DFT results

Within r2SCAN, a Zn atom (bonded to 5 O; 3.19 Å from the defect) at an O vacancy with one H 2.9 Å away (charge -1; as H on metal; the missing O was bonded to 3 Ga; the metals nearest to the vacant site are Ga at 1.6 Å, Ga at 1.6 Å, Ga at 2.1 Å, Ga at 3.4 Å and Ga at 3.4 Å) in amorphous oxide of Ga and Zn in the atomic ratio 5:1 (remark: not checked against measurements; a learned potential made the glass; metals trap two of the electrons; without the cell's charged background, about 0.2 eV higher per unit of positive charge; with the core hole its sign may differ) is found to have an initial-state Zn 1s binding-energy shift (relative to its element's mean in the defect-free film) of -0.36 eV and an initial-state Zn 1s binding-energy shift (relative to the same atom without the defect) of -0.09 eV.
Within r2SCAN, a Zn atom (bonded to 4 O; 3.06 Å from the defect) at interstitial H (charge +1; as a hydroxyl; nearest metals Zn at 2.6 Å, Zn at 2.6 Å, Zn at 2.7 Å, Zn at 3.1 Å and Ga at 3.4 Å) in amorphous oxide of Ga and Zn in the atomic ratio 1:5 (remark: not checked against measurements; a learned potential made the glass; includes a lasting rearrangement of the glass; without the cell's charged background, about 0.2 eV higher per unit of positive charge; with the core hole its sign may differ) is found to have an initial-state Zn 1s binding-energy shift (relative to its element's mean in the defect-free film) of -0.38 eV and an initial-state Zn 1s binding-energy shift (relative to the same atom without the defect) of 0.07 eV.
Within r2SCAN, a Zn atom (neighbours O at 1.93, 1.98 and 2.04 Å; H at 1.70 Å; nearest metal In at 2.88 Å; 1.7 Å from the defect) at an O vacancy holding one H (charge -1; as H on metal; the missing O was bonded to 2 In, 1 Ga and 1 Zn; nearest metals In at 1.7 Å, Zn at 2.2 Å, Ga at 2.3 Å, In at 3.1 Å and Ga at 3.4 Å) in amorphous In-Ga-Zn oxide (In:Ga:Zn = 2:3:1) (remark: not checked against measurements; a learned potential made the glass; it may ionize in a larger cell; metals trap two of the electrons, and in HSE06 such forms are almost never as stable as charge +1; without the cell's charged background, about 0.2 eV higher per unit of positive charge; with the core hole its sign may differ) is found to have an initial-state Zn 1s binding-energy shift (relative to its element's mean in the defect-free film) of 0.06 eV and an initial-state Zn 1s binding-energy shift (relative to the same atom without the defect) of 0.51 eV.
A Zn atom (bonded to 4 O; 1.80 Å from the defect) at an O vacancy (charge +2; the missing O was bonded to 4 Zn; nearest metals Zn at 1.8 Å, Zn at 1.9 Å, Zn at 2.0 Å, Zn at 2.1 Å and Zn at 3.0 Å) in amorphous oxide of In and Zn in the atomic ratio 1:3 was studied in r2SCAN (remark: not checked against measurements; a learned potential made the glass; without the cell's charged background, about 0.2 eV higher per unit of positive charge; with the core hole its sign may differ), where its initial-state Zn 1s binding-energy shift (relative to its element's mean in the defect-free film) equals 0.34 eV and its initial-state Zn 1s binding-energy shift (relative to the same atom without the defect) equals 0.20 eV.
Within r2SCAN, a Zn atom (bonded to 4 O; 3.12 Å from the defect) at interstitial H (charge -1; as a hydroxyl; nearest metals Zn at 2.3 Å, Zn at 2.3 Å, Zn at 2.5 Å, Zn at 2.5 Å and In at 2.6 Å) in amorphous oxide of In and Zn in the atomic ratio 1:5 (remark: not checked against measurements; a learned potential made the glass; it may ionize in a larger cell; metals trap two of the electrons, and in HSE06 such forms are almost never as stable as charge +1; without the cell's charged background, about 0.2 eV higher per unit of positive charge; with the core hole its sign may differ) is found to have an initial-state Zn 1s binding-energy shift (relative to its element's mean in the defect-free film) of 0.07 eV and an initial-state Zn 1s binding-energy shift (relative to the same atom without the defect) of 0.00 eV.
Within r2SCAN, a Zn atom (bonded to 4 O; 2.54 Å from the defect) at interstitial H (charge -1; as a hydroxyl; nearest metals Zn at 2.4 Å, Zn at 2.5 Å, Ga at 2.6 Å, Zn at 2.7 Å and Ga at 3.2 Å) in amorphous Ga-Zn oxide (Ga:Zn = 1:2) (remark: not checked against measurements; a learned potential made the glass; the structure isn't a minimum in HSE06; metals trap two of the electrons, and in HSE06 such forms are almost never as stable as charge +1; includes a lasting rearrangement of the glass; without the cell's charged background, about 0.2 eV higher per unit of positive charge; with the core hole its sign may differ) is found to have an initial-state Zn 1s binding-energy shift (relative to its element's mean in the defect-free film) of -0.10 eV and an initial-state Zn 1s binding-energy shift (relative to the same atom without the defect) of 0.73 eV.
A Zn atom (bonded to 4 O; 3.07 Å from the defect) at interstitial H (charge +1; as a hydroxyl; nearest metals Zn at 2.5 Å, Zn at 2.6 Å, Zn at 2.6 Å, Zn at 2.7 Å and Zn at 2.9 Å) in amorphous In-Zn oxide (In:Zn = 1:2) was studied in r2SCAN (remark: not checked against measurements; a learned potential made the glass; without the cell's charged background, about 0.2 eV higher per unit of positive charge; with the core hole its sign may differ), where its initial-state Zn 1s binding-energy shift (relative to its element's mean in the defect-free film) equals -0.27 eV and its initial-state Zn 1s binding-energy shift (relative to the same atom without the defect) equals -0.02 eV.
A Zn atom (bonded to 4 O; 3.83 Å from the defect) at an O vacancy (charge 0; the missing O was bonded to 3 In; nearest metals In at 1.7 Å, In at 1.8 Å, In at 2.1 Å, In at 3.5 Å and In at 3.8 Å) in amorphous oxide of In and Zn in the atomic ratio 5:1 was studied in r2SCAN (remark: not checked against measurements; a learned potential made the glass; it may ionize in a larger cell; with the core hole its sign may differ), where its initial-state Zn 1s binding-energy shift (relative to its element's mean in the defect-free film) equals 0.03 eV and its initial-state Zn 1s binding-energy shift (relative to the same atom without the defect) equals 0.18 eV.
A Zn atom (bonded to 5 O; 3.77 Å from the defect) at interstitial H (charge +1; as a hydroxyl; nearest metals Zn at 2.5 Å, In at 2.5 Å, In at 2.8 Å, In at 2.9 Å and Ga at 2.9 Å) in amorphous In-Ga-Zn oxide (In:Ga:Zn = 3:1:2) was studied in r2SCAN (remark: not checked against measurements; a learned potential made the glass; without the cell's charged background, about 0.2 eV higher per unit of positive charge; with the core hole its sign may differ), where its initial-state Zn 1s binding-energy shift (relative to its element's mean in the defect-free film) equals 0.01 eV and its initial-state Zn 1s binding-energy shift (relative to the same atom without the defect) equals 0.17 eV.
A Zn atom (bonded to 5 O; to 4 O without the defect; 2.99 Å from the defect) at an O vacancy with one H 4.0 Å away (charge +1; as H on metal; the missing O was bonded to 1 In and 2 Zn; the metals nearest to the vacant site are Zn at 1.8 Å, In at 2.2 Å, Zn at 2.3 Å, In at 2.8 Å and Ga at 3.1 Å) in amorphous phase of InGaZnO$_{4}$ (270 K/ps quench) was studied in r2SCAN (remark: not checked against measurements; a learned potential made the glass; includes a lasting rearrangement of the glass; without the cell's charged background, about 0.2 eV higher per unit of positive charge; with the core hole its sign may differ), where its initial-state Zn 1s binding-energy shift (relative to its element's mean in the defect-free film) equals -0.25 eV and its initial-state Zn 1s binding-energy shift (relative to the same atom without the defect) equals 0.03 eV.
A Zn atom (bonded to 5 O; 3.31 Å from the defect) at an O vacancy holding one H (charge -1; as H on metal; the missing O was bonded to 1 In, 1 Ga and 1 Zn; nearest metals Zn at 1.5 Å, In at 2.1 Å, Ga at 2.5 Å, Zn at 3.3 Å and Zn at 3.4 Å) in amorphous oxide with a metal composition of In:Ga:Zn = 5:1:3 was studied in r2SCAN (remark: not checked against measurements; a learned potential made the glass; it may ionize in a larger cell; metals trap two of the electrons, and in HSE06 such forms are almost never as stable as charge +1; without the cell's charged background, about 0.2 eV higher per unit of positive charge; with the core hole its sign may differ), where its initial-state Zn 1s binding-energy shift (relative to its element's mean in the defect-free film) equals -0.20 eV and its initial-state Zn 1s binding-energy shift (relative to the same atom without the defect) equals -0.16 eV.
Within r2SCAN, a Zn atom (bonded to 4 O; 3.89 Å from the defect) at an O vacancy with one H 3.3 Å away (charge -1; as H on metal; the missing O was bonded to 3 In and 1 Zn; the metals nearest to the vacant site are In at 1.8 Å, In at 1.9 Å, In at 2.0 Å, In at 3.4 Å and In at 3.5 Å) in amorphous oxide of In and Zn in the atomic ratio 2:1 (remark: not checked against measurements; a learned potential made the glass; metals trap two of the electrons, and in HSE06 such forms are almost never as stable as charge +1; without the cell's charged background, about 0.2 eV higher per unit of positive charge; with the core hole its sign may differ) is found to have an initial-state Zn 1s binding-energy shift (relative to its element's mean in the defect-free film) of -0.07 eV and an initial-state Zn 1s binding-energy shift (relative to the same atom without the defect) of -0.10 eV.
A Zn atom (bonded to 4 O; 3.12 Å from the defect) at interstitial H (charge +1; as a hydroxyl; nearest metals In at 2.7 Å, In at 2.8 Å, Zn at 2.8 Å, Zn at 2.8 Å and Ga at 3.1 Å) in amorphous oxide with a metal composition of In:Ga:Zn = 2:1:3 was studied in r2SCAN (remark: not checked against measurements; a learned potential made the glass; includes a lasting rearrangement of the glass; without the cell's charged background, about 0.2 eV higher per unit of positive charge; with the core hole its sign may differ), where its initial-state Zn 1s binding-energy shift (relative to its element's mean in the defect-free film) equals 0.32 eV and its initial-state Zn 1s binding-energy shift (relative to the same atom without the defect) equals 0.06 eV.
Within r2SCAN, a Zn atom (bonded to 4 O; to 5 O without the defect; 3.19 Å from the defect) at an O vacancy holding one H (charge +1; as H on metal; the missing O was bonded to 1 In and 2 Ga; nearest metals Ga at 1.6 Å, Ga at 2.8 Å, In at 2.8 Å, In at 2.9 Å and Zn at 3.2 Å) in amorphous oxide with a metal composition of In:Ga:Zn = 1:2:1 (remark: not checked against measurements; a learned potential made the glass; without the cell's charged background, about 0.2 eV higher per unit of positive charge; with the core hole its sign may differ) is found to have an initial-state Zn 1s binding-energy shift (relative to its element's mean in the defect-free film) of 0.02 eV and an initial-state Zn 1s binding-energy shift (relative to the same atom without the defect) of 0.16 eV.
Within r2SCAN, a Zn atom (with a share of the trapped electrons; neighbours O at 1.94, 1.95 and 2.03 Å; nearest metal In at 2.50 Å; 3.86 Å from the defect) at an O vacancy holding one H (charge -1; as H on metal; the missing O was bonded to 3 In and 1 Zn; nearest metals Zn at 1.7 Å, In at 1.9 Å, In at 2.7 Å, Zn at 3.1 Å and In at 3.2 Å) in amorphous oxide with a metal composition of In:Ga:Zn = 5:1:6 (remark: not checked against measurements; a learned potential made the glass; metals trap two of the electrons, and in HSE06 such forms are almost never as stable as charge +1; without the cell's charged background, about 0.2 eV higher per unit of positive charge; with the core hole its sign may differ) is found to have an initial-state Zn 1s binding-energy shift (relative to its element's mean in the defect-free film) of 0.65 eV and an initial-state Zn 1s binding-energy shift (relative to the same atom without the defect) of 0.24 eV.
A Zn atom (bonded to 4 O; 3.59 Å from the defect) at interstitial H (charge +1; as a hydroxyl; nearest metals Ga at 2.4 Å, Zn at 2.6 Å, Ga at 2.7 Å, Ga at 2.9 Å and Zn at 3.0 Å) in amorphous oxide with a metal composition of In:Ga:Zn = 1:3:2 was studied in r2SCAN (remark: not checked against measurements; a learned potential made the glass; without the cell's charged background, about 0.2 eV higher per unit of positive charge; with the core hole its sign may differ), where its initial-state Zn 1s binding-energy shift (relative to its element's mean in the defect-free film) equals 0.35 eV and its initial-state Zn 1s binding-energy shift (relative to the same atom without the defect) equals 0.02 eV.